DFT results

DD-RSH-CAM gives AuInTe2 [Pbcn] a computed widest gap in the density of states around EF of 1.896 eV and a computed HOMO-LUMO gap of 1.896 eV. vdW-DF-cx gives the (001) surface of layered perovskite Sr2RuO4 [I4/mmm] (6.3 Å film) a computed VBM–CBM gap of 0.0 eV. rev-vdW-DF2 gives a (0 0 1) slab of orthorhombic Au2GeSb [Pmmn] (t_film = 14.8 Å) (remark: doubtful) a N(E) within ~0.2 eV of EF of 0.418 states/eV per atom. BEEF-vdW gives orthorhombic Ni3Sn2Sb [Cmcm] (remark: doubtful: it includes the strain energy of another functional's geometry) an enthalpy of formation of -0.2 eV per atom. PBEsol predicts that a neutral Ca vacancy in Ca2LaCu4Ga2 [C2/m] (27-atom cell) has a N(E) within ~0.4 eV of EF of 0.589 states/eV per atom. r2SCAN predicts that orthorhombic Cu2HgGeTe2S2 [Pmn21] has an atomic volume of 24 Å³/atom. HSE06 gives molybdenum replacing germanium (Mo_Ge) in trigonal GeBi4Te7 [P-3m1] (1 out of 4) (remark: doubtful: it includes the strain energy of another functional's geometry) a substitution energy E_sub of 0.9 eV. When MnGaGe (P4/nmm) is measured, the ordered moment is 1.66 μB (Cu2Sb type, for Mn, M(I) site). PBEsol predicts that tetragonal MnGaGe [P4/nmm] has a N(E) within ~0.4 eV of EF of 0.588 states/eV per atom, a spin polarisation of the electronic states near the Fermi level of -40.81 % and a maximum atom-resolved spin moment of 1.749 μB. TM predicts that a neutral Pd vacancy in BaPd2Al9 [P6/mmm] (24-atom cell) has a N(E) within ~0.4 eV of EF of 0.343 states/eV per atom. LDA predicts that phosphorus replacing selenium (P_Se) in a sheet of PtTa2S4Se2 (1 out of 10) (remark: doubtful: it includes the strain energy of another functional's geometry) has a substitution energy E_sub of 0.9 eV. PET-OMat-S (machine-learned potential) predicts that tetragonal Mg2Pd5PtB [I4mm] has an enthalpy of formation of -0.6 eV per atom. r2SCAN predicts that the (100) surface of Ba3Ge4 [Immm] (4.2 Å film) has a N(E) within ~0.2 eV of EF of 0.951 states/eV per atom. HISS+SOC predicts that a (0 1 0) slab of monoclinic Y3CoTe [P21/m] (t_film = 9.7 Å) has a N(E) within ~0.2 eV of EF of 0.533 states/eV per atom. r²SCAN+rVV10 gives a (0 0 1) slab of monoclinic NiCu2Sn4 [C2/m] (t_film = 5.1 Å) a computed VBM–CBM gap of 0.0 eV. HSE06 predicts that antimony replacing selenium (Sb_Se) (3-fold site) in monoclinic In2ZrSe3 [P21/m] (1 out of 12) has a computed HOMO-LUMO gap of 0.000 eV. PBEsol gives cadmium replacing gallium (Cd_Ga) in trigonal BaCaZn2Ga2 [P-3m1] (1 out of 8) a substitution energy E_sub of 0.4 eV. SevenNet-0 (machine-learned potential) gives orthorhombic LaGa4Al [Cmcm] an atomic volume of 20 Å³/atom. LDA predicts that the (10-10) surface of Zr2N [P-3m1] (8.5 Å film) has a N(E) within ~0.2 eV of EF of 1.220 states/eV per atom. r²SCAN+SOC gives Ge substituting for Al in Ir3RhAl4 [I4/mmm] (1 in 16) a N(E) within ~0.4 eV of EF of 0.381 states/eV per atom. r2SCAN gives orthorhombic Nb2WTiO8 [Cmmm] an atomic volume of 11 Å³/atom. PBEsol predicts that a neutral copper interstitial defect (Cu_i) in orthorhombic SnAl2O4 [Ama2] (42-atom host supercell) has a M_tot per cell of 1 μB and a maximum atom-resolved spin moment of 0.162 μB. r²SCAN+SOC predicts that monoclinic Ta5Nb2MoC8 [Pm] (remark: doubtful: it includes the strain energy of another functional's geometry) has a Ta3NbC4–NbMo3C4 mixing energy (Fmm2 endmembers as reference) of 3.186 meV per atom. HSE06 predicts that tetragonal CuCoAs [P4/nmm] has a N(E) within ~0.4 eV of EF of 0.220 states/eV per atom, a spin polarisation of the electronic states near the Fermi level of 26.10 % and a maximum atom-resolved spin moment of 1.821 μB. HSE06 gives yttrium replacing cadmium (Y_Cd) in B1 CdSe (1 out of 16) (remark: doubtful: it includes the strain energy of another functional's geometry) a substitution energy E_sub of -3.9 eV.